Crystal; Space group; Case; Functional; Remark; Result
the reaction Al(CH3)2BrCl* + TiBr3* → Ti(CH3)Br3* + Al(CH3)BrCl* on Al-terminated γ-TiAl(110); -; -; rev-vdW-DF2; this method puts whole depositions too far uphill; ΔEr (each adsorbed species calculated separately) -0.55 eV
wurtzite GaN; P63mc; K on Ga's site, net spin 0 μB at charge +2 and 1 μB at charge +1; r2SCAN + one-dimensional multiphonon theory with HSE06 coupling; "the spin is unsure; may be a broken-symmetry spin state; one charge would lose its carrier to a band; such values missed their lab check badly, and real capture can be far faster"; direct non-radiative multiphonon capture cross-section for holes at 300 K, defect initially in charge state +1 7.4e-19 cm²
Y,Nb co-doped antipolar orthorhombic Pbca ZrO2 with 12.5% Y and 12.5% Nb on the cation sites; -; fully relaxed, single Zr24Y4Nb4O64 SQS; LDA; not checked against measurements; "shortest cell edge in the pseudocubic setting 4.998 angstrom; length of the middle pseudocubic axis 5.046 angstrom; longest pseudocubic lattice constant 5.214 angstrom"
a-GaZnO (Ga:Zn = 1:2); -; "Ga atom (bonded to 4 O; 3.93 Å from the defect) at an O vacancy holding one H (charge +1; as H on metal; the missing O was bonded to 4 Zn; nearest metals Zn at 1.8 Å, Zn at 2.0 Å, Zn at 2.5 Å, Zn at 3.0 Å and Ga at 3.0 Å)"; HSE06 on r2SCAN geometries; "such values missed their lab check; a learned potential made the glass"; ⁷¹Ga quadrupole coupling constant (C_Q) -14.2 MHz
amorphous In-Ga oxide (In:Ga = 1:5); -; "O atom (bonded to 1 In and 2 Ga; 3.09 Å from the defect) at interstitial H (charge -1; as a hydroxyl; nearest metals Ga at 2.5 Å, Ga at 2.5 Å, Ga at 2.7 Å, Ga at 3.0 Å and Ga at 3.1 Å)"; LAK on r2SCAN geometries; "such values missed their lab check; a learned potential made the glass; metals trap two of the electrons, and in HSE06 such forms are almost never as stable as charge +1; includes a lasting rearrangement of the glass"; C_Q(¹⁷O) 4.60 MHz
the reactant complex of the gas-phase ligand exchange MoOCl4 + SiH3N(CH3)2 → MoO(N(CH3)2)Cl3 + SiH3Cl; -; singlet; PBE0-D3(BJ)//ωB97X-D3(BJ); not checked against measurements; enthalpy minus the summed enthalpies of the isolated reactants, all at 298 K -51.6 kJ mol⁻¹
the gas-phase reaction RhO2 → RhO + O; -; -; r2SCAN-D4//PBE0-D3(BJ); not checked against measurements; ΔHr(T = 298 K) 449.3 kJ mol⁻¹
zinc-blende SiGe; F-43m; interstitial Ge, an ordered alloy, charge +2; r2SCAN; "such values missed their lab check; one k-point can split like atoms by about 0.3 eV"; "ΔEB(Ge 2p) w.r.t. perfect bulk (initial-state approx., 1 atom, 0.0 Å from defect center) 1.50 eV; Ge 2p binding-energy shift from the defect-free crystal in the initial-state approximation (average of 6 atoms 2.9 Å from the defect center) 0.85 eV"
β-Si3N4(0001) with 6.0 NH2 and 6.0 NH per nm²; -; "surface N atom (bonded to 2 H and Si, and to Al of the adsorbate; level with the adsorbate-free surface's top heavy atom; one of 2 alike) beside the adsorbed product of the step N-AlMe(OiPr)* + NH3 → N-Al(NH2)(OiPr)* + CH4 (earlier: AlMe2(OiPr) monomer binds at N-H and loses Me as CH4), coverage 0.67 per nm²"; r2SCAN on r2SCAN+rVV10 geometries; the product may have lower forms; "initial-state Bader charge of N (no core hole) -1.69 e; net Bader charge of the core-ionized nitrogen atom, core-hole charge included -1.46 e; max–min spread in initial-state N 1s chemical shifts among like atoms 0.24 eV"
V_O near the interface of orthorhombic Hf0.5Zr0.5O2 with its (100) face on amorphous SiO2; -; 2-coordinated site (all Si) in amorphous SiO2, 2.1 Å away from interface 2; HSE06; "one site in one model; not converged with the cell's size; this method missed its lab check"; Hubbard U of the defect level, U_eff, with q = +1 as the middle charge state -1.80 eV
am-Ga2O3; -; "Ga atom (bonded to 4 O; 3.20 Å from the defect) at interstitial H (charge -1; as a hydroxyl; nearest metals Ga at 2.4 Å, Ga at 2.4 Å, Ga at 2.5 Å, Ga at 2.8 Å and Ga at 3.2 Å)"; r2SCAN; "not checked against measurements; a learned potential made the glass; metals trap two of the electrons, and in HSE06 such forms are almost never as stable as charge +1; includes a lasting rearrangement of the glass; without the cell's charged background, about 0.2 eV higher per unit of positive charge; with the core hole its sign may differ"; "initial-state Ga 1s binding energy relative to the average for gallium in the defect-free film 0.28 eV; change in the atom's initial-state Ga 1s binding energy on introducing the defect 0.04 eV"
HexSH adsorbed on Mo(110), with half a layer of O in threefold hollows (2×1); -; molecular adsorption, coverage 0.89 nm⁻²; vdW-DF2; "not checked against measurements; at best metastable, as a reacted form is lower in r2SCAN+rVV10"; adsorption energy (negative if bound) -1.02 eV
the reaction Ta(NH3)F3* → TaF3* + NH3* on N-terminated ε-TaN(10-11); -; -; rev-vdW-DF2; this method puts whole depositions too far uphill; ΔEr (each adsorbed species calculated separately) -0.63 eV
bare W(110) versus methylated amorphous SiO2 (a model of SiOCH), with 2.8 Si-CH3 and 1.4 OH per nm²; -; "initial uptake of tetrakis(dimethylamido)hafnium after the inhibitor (dimethylamino)trimethylsilane (100 Pa; a full layer wherever it stays), precursor at 10 Pa"; transition-state theory on optB88-vdW//r2SCAN+rVV10 (no better than guessing on published processes); "r2SCAN+rVV10 missed its lab check on sticking probabilities; first steps on ideal surfaces, not a film's selectivity; one patch of a glass that a learned potential made; the slab may have a lower form; this approach missed its lab check on selectivity; uptake on SiOCH is rough; uptake on W(110) may be too high"; "log10 of the uptake selectivity for W(110) over SiOCH (ratio of rates) at 150 °C -7.3; log10 of the uptake selectivity for W(110) over SiOCH (ratio of rates) at 250 °C -6.2; log10 of the uptake selectivity for W(110) over SiOCH (ratio of rates) at 350 °C -5.4"
α-cristobalite SiO2(101) with 2.4 OSiMe3 and 2.4 OH per nm²; -; "O atom (in O4Ru; bonded to Ru, and to C of the surface) of reacted RuO4 (turned into CH3O4Ru (with CH3 from the slab, on Si)), coverage 0.61 per nm²"; r2SCAN ΔSCF on r2SCAN+rVV10 geometries; "its lab check passed, but had no case like this; one of several forms of this termination; other products may be lower; less sure, as electrons probably drifted into a level that the hole pulls down"; "O 1s XPS binding energy referred to the vacuum level of the surface before adsorption and calibrated to a single measured peak 537.41 eV; O 1s CLS relative to the substrate component 0.15 eV; O 1s XPS shift due to final-state effects, measured from the substrate's own peak -1.34 eV"
aqueous conversion of [Cu(C5H7NO4)(H2O)]⁻ (distorted T-shaped, singlet, ligand bound by 1 amine N and 1 carboxyl O) to [Cu(C5H7NO4)(H2O)2]⁻ (T-shaped, singlet, ligand bound by 1 amine N); -; "balanced by liquid water; ligand, in any protonation state: L-glutamate"; r2SCAN-D4/SMD//B3LYP-D4 with no outer waters; not checked against measurements; ΔG° at 25 °C 6.3 kJ mol⁻¹
gas-phase reaction WCp2H2 → WCp2H + H; -; -; a collision-limit estimate on PBE0-D3(BJ); not checked against measurements; "log10 of the upper-bound first-order rate constant (s⁻¹) in the high-pressure limit at 200 °C -15.9; log10 of the upper-bound first-order rate constant (s⁻¹) in the high-pressure limit at 300 °C -10.1; log10 of the upper-bound first-order rate constant (s⁻¹) in the high-pressure limit at 400 °C -6.1"
superlattice of alternating rutile TiO2 and SnO2 layers in the (110) orientation; -; repeat unit of 1 + 1 cation layers, cell fully relaxed in Pm symmetry; PBEsol; not checked against measurements; "lowest zone-center optical phonon frequency of the 24-atom cell without LO-TO splitting 76 1/cm; maximum optical phonon frequency at Γ (24-atom cell, LO–TO splitting neglected) 773 1/cm"
SiH2CH3(ads) → SiHCH3(ads) + H(ads) on Si-terminated TaSi2(10-12); -; -; rev-vdW-DF2; "not checked against measurements; the surface itself rearranges"; ΔEr (each adsorbed species calculated separately) -0.33 eV
wz-Al0.83Sc0.17N with a cation-site Lu concentration of 4.17%; -; fully relaxed, single Al38Sc8Lu2N48 SQS; LDA; the same calculation in r2SCAN+rVV10 missed its lab check; electromechanical coupling coefficient k_t² 15.1 %
perovskite SrTiO3 with 1 Ge for Ti in 8 formula units; -; stress-free, space group R-3, pseudocubic axes a ≤ b ≤ c; LDA; "not checked against measurements; its symmetry isn't settled"; "lattice parameter along the a axis 3.843 angstrom; b 3.843 angstrom; c-axis length 3.843 angstrom; Vf.u. 56.77 Å³; average cation–anion–cation bond angle between linked octahedra 171.5 °; largest deviation of α, β or γ from 90° 0.1 °"
the reaction CoH(PF3)4* → CoH(PF3)3* + PF3* on Co/Si-terminated CoSi(100); -; -; harmonic transition-state theory on r2SCAN+rVV10//rev-vdW-DF2; "the same calculation in rev-vdW-DF2 missed its lab check on barriers; the energy of spin polarization is rev-vdW-DF2's; only an estimate, as no saddle converged; the slab's lower magnetic state isn't used"; log10 of the backward rate constant in site⁻¹ s⁻¹ at 300 °C and unit coverages -16.8
reaction Ru(PhEt)* → Ru(cyclo[C(CHCH3)CHCHCHCHCH])* + H* on Ru(0001); -; PhEt: ethylbenzene; RPBE//rev-vdW-DF2; this method puts whole depositions too far uphill; ΔEr (each adsorbed species calculated separately) 0.45 eV
solid W(C4H6F3O)4O (C4H6F3O has SMILES CC(C)([O-])C(F)(F)F); -; molecular crystal in the C2/c structure, primitive cell of 2 formula units; rev-vdW-DF2; -; "average tungsten–oxygen bond length 1.873 angstrom; shortest intermolecular F···F distance 2.71 angstrom; shortest O···H contact between neighbouring molecules 2.56 angstrom; shortest F···C contact between neighbouring molecules 3.11 angstrom; shortest W···O contact between neighbouring molecules 4.21 angstrom"